Simulation summary

formula, space group, case, theory, remark, result
"ZrO2(-111) (monoclinic, hydroxylated, bridging OH at 4.5 nm⁻²)", -, "surface O atom (bonded to 2 Zr; accepting an H bond from N; 0.4 Å below the adsorbate-free surface's top heavy atom) beside reacted Hf(NEt2)4 (turned into C16H41HfN4 (with H from the slab, on O)), coverage 0.56 per nm²", r2SCAN on r2SCAN+rVV10 geometries, other products may be lower, "Bader charge of O (ground state) -1.25 e; Bader charge of O (with the core hole, counting its charge) -0.78 e"
low-cristobalite SiO2 (101) facet terminated by single silanols at 4.9/nm², -, "surface O atom (bonded to Si, and to P of the adsorbate; 0.4 Å below the adsorbate-free surface's top heavy atom) beside the adsorbed product of the step O-H* + P(NMe2)3 → O-P(NMe2)2* + HNMe2, coverage 0.61 per nm²", r2SCAN on r2SCAN+rVV10 geometries, the product may have lower forms, "Bader charge of O (ground state) -1.60 e; Bader charge of O (with the core hole, counting its charge) -0.92 e"
m-HfO2, -, "complex of silicon substituting for hafnium and a copper interstitial, charge -1", r2SCAN, -, "Bader charge of O (mean over 2 atoms 2.3 Å from the defect's centre, the lower in value of 2 sorts there) -1.48 e; Bader charge of O (one atom 2.3 Å from the defect's centre, the higher in value of 2 sorts there) -1.30 e; Bader charge of O (mean over 2 atoms 2.4 Å from the defect's centre) -1.30 e; Bader charge of O (one atom 2.5 Å from the defect's centre, the lower in value of 2 sorts there) -1.49 e; Bader charge of O (one atom 2.5 Å from the defect's centre, the higher in value of 2 sorts there) -1.30 e; Bader charge of O (one atom 3.1 Å from the defect's centre) -1.30 e"
c-In2O3, -, "complex of magnesium substituting for indium and molybdenum substituting for indium, charge +2, on the In site with 6 O at 2.18 Å and the In site with 6 O at 2.13 to 2.23 Å, atom: O with 1 Mo at 1.82 Å and 2 In at 2.33 to 2.43 Å, 1.8 Å from the defect", r2SCAN, -, Bader charge of O (ground state) -1.10 e; change in the Bader charge of O (from the perfect crystal) 0.19 e
beta-Ga2O3, -, "complex of lithium substituting for gallium and lithium substituting for gallium, charge 0, on the Ga site with 4 O at 1.84 to 1.87 Å", r2SCAN, -, Bader charge of O (mean over 4 atoms 1.8 Å from the defect's centre) -0.71 e; Bader charge of O (mean over 2 atoms 2.2 Å from the defect's centre) -1.31 e; Bader charge of Ga (mean over 4 atoms 3.5 Å from the defect's centre) 1.90 e; Bader charge of O (mean over 2 atoms 3.6 Å from the defect's centre) -1.34 e; Bader charge of Ga (mean over 2 atoms 4.1 Å from the defect's centre) 1.99 e
hydroxylated hexagonal La2O3(0001) surface at a coverage of 10.0 OH nm⁻², -, "surface O atom (bonded to 2 La, and to Ti of the adsorbate; 0.1 Å below the adsorbate-free surface's top heavy atom) beside the adsorbed product of the step O-Ti(NMe2)3* + H2O → O-Ti(NMe2)2(OH)* + HNMe2 (earlier: Ti(NMe2)4 binds at O-H and loses NMe2 as HNMe2), coverage 0.83 per nm²", r2SCAN on r2SCAN+rVV10 geometries, "one of several forms of this termination; the surface is metastable, as it has a lower form; the product may have lower forms", Bader charge of O (ground state) -1.20 e
rhombohedral AlLaO3, "R-3c, #167", "bismuth substituting for aluminum, charge +2, atom: O with 1 Al at 1.89 Å, 1 Bi at 2.03 Å and 4 La at 2.51 to 3.11 Å, 2.0 Å from the defect", r2SCAN, -, Bader charge of O (ground state) -1.37 e; change in the Bader charge of O (from the perfect crystal) 0.18 e
amorphous HfO2 film with TiN(001) top and bottom electrodes, -, O atom (bonded to 3 Hf at 2.04 to 2.13 Å; 2.0 Å from the defect's centre; 3.5 Å into the amorphous HfO2 from the electrode's outer plane) at interstitial H (1.6 Å into the amorphous HfO2 from the electrode's outer plane) in a stack, r2SCAN, "one small model of the interface; the stack has a lower, rebuilt form; includes a wider rearrangement of the stack; atoms move off their sites", Bader charge of O (ground state) -1.33 e; gain of electrons on the atom with a core hole (in the bands within about 1 eV of the Fermi level) 0.00
amorphous Al2O3 with 7.2 OH per nm², -, "surface O atom (bonded to 2 Al; 2.7 Å below the adsorbate-free surface's top heavy atom) beside reacted OH (turned into H2O (with H from the slab, on Al)), coverage 0.90 per nm²", r2SCAN on r2SCAN+rVV10 geometries, "one small patch, and a learned potential made the glass; the surface is metastable, as it has a lower form; other products may be lower", Bader charge of O (ground state) -1.14 e; local spin moment of O (ground state) 0.56 μB
fluorinated wurtzite ZnO(10-10) (F coverage 11.9 nm⁻²), -, "surface O atom (bonded to 2 Zn, and to Al of the adsorbate; 1.5 Å below the adsorbate-free surface's top heavy atom) beside reacted AlMe2Cl (split into C2H6Al (on F, O and Zn) and Cl (on Zn)), coverage 0.75 per nm²", r2SCAN on r2SCAN+rVV10 geometries, "the surface is metastable, as it has a lower form; other products may be lower", "Bader charge of O (ground state) -1.39 e; Bader charge of O (with the core hole, counting its charge) -0.85 e"
HfZrO4, Pc, "Sc on Hf's site next to interstitial H, polar orthorhombic phase, Hf and Zr in alternate (001) planes, charge -2", r2SCAN, -, Bader charge of O (one atom 1.7 Å from the defect's centre) -1.34 e; Bader charge of O (one atom 1.9 Å from the defect's centre) -1.31 e; Bader charge of O (one atom 2.2 Å from the defect's centre) -1.33 e; Bader charge of O (one atom 2.6 Å from the defect's centre) -1.31 e; Bader charge of Hf (one atom 2.6 Å from the defect's centre) 2.59 e; Bader charge of Zr (one atom 2.6 Å from the defect's centre) 2.58 e